First-principles data

Ta3Mo5 (space group Im-3m)
functional: MACE-MPA-0 (machine-learned potential)
incompressibility: 285 GPa